DFT results

[r²SCAN+SOC] Bi2 Ge2 Se5 (P-3m1, No. 164) (remark: The undoped crystal's own electrons and holes change the coefficient by 10 μV/K or more up to 10¹⁹ per cm³ at 600 K and up to 10²⁰ at 900 K, and the second set's often at heavier doping and lower temperature too. Those values hang on the gap, and on giving electrons and holes the same relaxation time. r2SCAN usually makes a gap too narrow. HSE06 gives these bands a gap of 0.39 eV): undoped Seebeck coefficient α at room temperature (scattering rate ∝ DOS) = -338 μV/K, undoped Seebeck coefficient α at 600 K (scattering rate ∝ DOS) = -173 μV/K, undoped Seebeck coefficient α at 900 K (scattering rate ∝ DOS) = -124 μV/K
[r²SCAN+SOC] defect chalcopyrite CdGa2Te4 (I-4, No. 82): undoped Seebeck coefficient α at 900 K (scattering rate ∝ DOS) = -37 μV/K
[HSE06+SOC] copper aluminum tin selenide CuAlSnSe4 (I-4, No. 82): undoped Seebeck coefficient α at 900 K (scattering rate ∝ DOS) = -816 μV/K
[HSE06+SOC] Cu2ZnSnSeS3 (P1): undoped Seebeck coefficient α at 600 K (scattering rate ∝ DOS) = -964 μV/K, undoped Seebeck coefficient α at 900 K (scattering rate ∝ DOS) = -635 μV/K
[r²SCAN+SOC] strontium gold scandium selenide SrAuScSe3 (P21/m, No. 11) (remark: The undoped crystal's own electrons and holes change the coefficient by 10 μV/K or more up to 10¹⁹ per cm³ at 300 K, up to 10²⁰ at 600 K and up to 10²⁰ at 900 K, and the second set's often at heavier doping and lower temperature too. Those values, of which some even have their sign reversed, hang on the gap, and on giving electrons and holes the same relaxation time. r2SCAN usually makes a gap too narrow. HSE06 gives these bands a gap of 0.50 eV): undoped Seebeck coefficient α at room temperature (scattering rate ∝ DOS) = -59 μV/K, undoped Seebeck coefficient α at 600 K (scattering rate ∝ DOS) = -38 μV/K, undoped Seebeck coefficient α at 900 K (scattering rate ∝ DOS) = -44 μV/K
[r²SCAN+SOC] Ba2SiP2 (P21/c) (remark: The undoped crystal's own electrons and holes change the coefficient by 10 μV/K or more up to 10¹⁸ per cm³ at 600 K and up to 10¹⁹ at 900 K, and the second set's often at heavier doping and lower temperature too. Those values, of which some even have their sign reversed, hang on the gap, and on giving electrons and holes the same relaxation time. r2SCAN usually makes a gap too narrow. HSE06 gives these bands a gap of 0.80 eV): undoped Seebeck coefficient α at room temperature (scattering rate ∝ DOS) = -204 μV/K, undoped Seebeck coefficient α at 600 K (scattering rate ∝ DOS) = -184 μV/K, undoped Seebeck coefficient α at 900 K (scattering rate ∝ DOS) = -185 μV/K
[HSE06+SOC] kesterite Cu2BeSnSe4: undoped Seebeck coefficient α at 600 K (scattering rate ∝ DOS) = -911 μV/K, undoped Seebeck coefficient α at 900 K (scattering rate ∝ DOS) = -598 μV/K
[HSE06+SOC] anti-Ruddlesden–Popper Ba4As2O (I4/mmm, No. 139): undoped Seebeck coefficient α at 600 K (scattering rate ∝ DOS) = -583 μV/K, undoped Seebeck coefficient α at 900 K (scattering rate ∝ DOS) = -509 μV/K
[r²SCAN+SOC] hexagonal ZrO (P-62m, No. 189) (remark: The undoped crystal's own electrons and holes change the coefficient by 10 μV/K or more up to 10²⁰ per cm³ at 300 K, up to 10²¹ at 600 K and up to 10²¹ at 900 K, and the second set's often at heavier doping and lower temperature too. Those values hang on the overlap, and on giving electrons and holes the same relaxation time. r2SCAN can close a real gap. HSE06 gives these bands no gap): undoped Seebeck coefficient α at room temperature (scattering rate ∝ DOS) = -77 μV/K, undoped Seebeck coefficient α at 600 K (scattering rate ∝ DOS) = -75 μV/K, undoped Seebeck coefficient α at 900 K (scattering rate ∝ DOS) = -60 μV/K
[r²SCAN+SOC] lead oxide PbO2 (Pnma, No. 62) (remark: The undoped crystal's own electrons and holes change the coefficient by 10 μV/K or more up to 10²¹ per cm³ at 300 K, up to 10²¹ at 600 K and up to 10²¹ at 900 K, and the second set's often at heavier doping and lower temperature too. Those values, of which some even have their sign reversed, hang on the overlap, and on giving electrons and holes the same relaxation time. r2SCAN can close a real gap. HSE06 gives these bands a gap of 0.50 eV): undoped Seebeck coefficient α at room temperature (scattering rate ∝ DOS) = -40 μV/K, undoped Seebeck coefficient α at 600 K (scattering rate ∝ DOS) = -33 μV/K, undoped Seebeck coefficient α at 900 K (scattering rate ∝ DOS) = -31 μV/K
[r²SCAN+SOC] chalcopyrite MgGeP2: undoped Seebeck coefficient α at 900 K (scattering rate ∝ DOS) = -98 μV/K
[HSE06+SOC] antiperovskite Sr3SbN (Pm-3m): undoped Seebeck coefficient α at 600 K (scattering rate ∝ DOS) = -62 μV/K, undoped Seebeck coefficient α at 900 K (scattering rate ∝ DOS) = -102 μV/K
[r²SCAN+SOC] ordered BaTe0.5Se0.5 (Pmmn, No. 59): undoped Seebeck coefficient α at 900 K (scattering rate ∝ DOS) = -602 μV/K
[r²SCAN+SOC] Pd(NO3)2 (P21/c): undoped Seebeck coefficient α at 900 K (scattering rate ∝ DOS) = 867 μV/K
[r²SCAN+SOC] copper zirconium telluride Cu2ZrTe3 (C2/m, No. 12) (remark: The undoped crystal's own electrons and holes change the coefficient by 10 μV/K or more up to 10¹⁹ per cm³ at 300 K, up to 10²⁰ at 600 K and up to 10²⁰ at 900 K, and the second set's often at heavier doping and lower temperature too. Those values, of which some even have their sign reversed, hang on the overlap, and on giving electrons and holes the same relaxation time. r2SCAN can close a real gap. HSE06 gives these bands a gap of 0.19 eV): undoped Seebeck coefficient α at room temperature (scattering rate ∝ DOS) = 65 μV/K, undoped Seebeck coefficient α at 600 K (scattering rate ∝ DOS) = 43 μV/K, undoped Seebeck coefficient α at 900 K (scattering rate ∝ DOS) = 26 μV/K
[HSE06+SOC] calcium aluminum silicide CaAl2Si2 (P-3m1, No. 164): undoped Seebeck coefficient α at room temperature (scattering rate ∝ DOS) = -21 μV/K, undoped Seebeck coefficient α at 600 K (scattering rate ∝ DOS) = -36 μV/K, undoped Seebeck coefficient α at 900 K (scattering rate ∝ DOS) = -42 μV/K